First-principles data

We ran r²SCAN on In8CuLa2 (#123) and found that its net magnetic moment μ is 0.00 μB/atom.

When Y2CSe (R-3m) is calculated with rev-vdW-DF2, the net magnetic moment μ is 0.00 μB/atom.

We ran r²SCAN on Mo2VTi2 (#107) and found that its net magnetic moment μ is 0.00 μB/atom.

When NbTa3 (#225) is calculated with r²SCAN+rVV10, the net magnetic moment μ is 0.00 μB/atom.

When MgTaN2 (R-3m) is calculated with r²SCAN, the net magnetic moment μ is 0.00 μB/atom.

When PdTe5 (#10) is calculated with r²SCAN, the net magnetic moment μ is 0.00 μB/atom.

We ran r²SCAN on Pb3NiHo5 (#193) (remark: 4f moments left out) and found that its net magnetic moment μ is 0.00 μB/atom.

When AgY3N (#74) is calculated with r²SCAN, the net magnetic moment μ is 0.00 μB/atom.